## α-UH₂O₄, ε_biax = +3% in the (100) plane, all other strains zero
DFT-r2SCAN results
remark: doubtful: two programs disagree under PBEsol
mean nearest-neighbour (NN) spacing: 1.320 Å
smallest first-neighbour distance of uranium: 1.783 Å
maximum first-shell U–neighbour separation r_max: 1.783 Å

## Au2HgGeS4 (I-42m), on the lattice of Ag2HgGeS4
DFT-r2SCAN results
mean nearest-neighbour (NN) spacing: 2.371 Å
mean distance d_avg of the 4 nearest atoms from the Au site: 2.513 Å

## Ba2GaSe (Cmcm), +4.5% shear strain between [100] and [001]
DFT-r2SCAN results
mean nearest-neighbour (NN) spacing: 3.112 Å
smallest first-neighbour distance of barium: 3.225 Å
maximum first-shell Ba–neighbour separation r_max: 3.579 Å

## MgPbSn2Se4 (P2/m), +1.8% shear strain between [100] and [010]
DFT-r2SCAN results
mean nearest-neighbour (NN) spacing: 2.905 Å
smallest first-neighbour distance of magnesium: 2.844 Å
maximum first-shell Mg–neighbour separation r_max: 2.892 Å